We ran DFT-PBEsol on MgMo5Se8 (magnesium molybdenum selenide) (F-43m) (remark: doubtful: the gap is so narrow that the bands may be crossed or inverted) and found that its computed band gap is 0.08 eV. We ran evGW0@PBEsol on sodium octafluorotantalate (C2/c) (under 2 GPa) and found that its computed band gap is 10.13 eV. When Ta4V6GeSi (P-3m1) (under biaxial strain of +2% in the (0001) plane) is calculated with WC, the computed band gap is 0.00 eV. When CsPH (C2/m) is calculated with TASK, the computed band gap is 1.94 eV. We ran SCAN on C28H30O2S2 (P-1) (at 2 GPa) and found that its computed band gap is 0.60 eV. When the Dy-Li-Pb compound DyLi2Pb (Fm-3m) is calculated with HISS, the computed band gap is 0.00 eV. When the Ti-W-Co compound Ti5WCo4 (P4/mmm) is calculated with DFT (LDA), the computed band gap is 0.00 eV. We ran PBEsol+DMFT on gamma''-NbNi3 (I4/mmm) and found that its computed band gap is 0.00 eV.